Simulation summary

* D03-ordered Fe3Al: AM05 net magnetic moment 1.46 μB/atom; vs observed: saturation moment per atom 1.3 μB
* BiNbO4 in P2/c, monoclinic: GW (G₀W₀@HSE06) calculated band gap 3.61 eV; vs observed: BiNbO4 (phase not stated): band gap 2.6 eV
* Mg2ZnO3 in I4/mmm, tetragonal, -1.2% uniaxial strain along [110]: GW (G₀W₀@r2SCAN) calculated band gap 4.80 eV
* MnO in Cmc21: r2SCAN+rVV10 largest spin moment on one atom 4.057 μB; vs observed: MnO (Fm-3m): ordered moment 5 μB (for Mn, neutron diffraction)
* BaSr2HfSn2O9 in P3m1, trigonal: evGW0@r2SCAN calculated band gap 5.19 eV
* Mg2BeCdS4 in R3m, rhombohedral: r2SCAN0 calculated smallest direct gap 4.242 eV
* MnCoB in Ima2, orthorhombic: r2SCAN+rVV10 density of states within about 0.4 eV of the Fermi level 0.482 states/eV per atom, spin polarisation near the Fermi level 2.39 %, largest spin moment on one atom 2.879 μB
* Hf2MoIn in Cmmm, orthorhombic: PBEsol volume 19.4 Å³/atom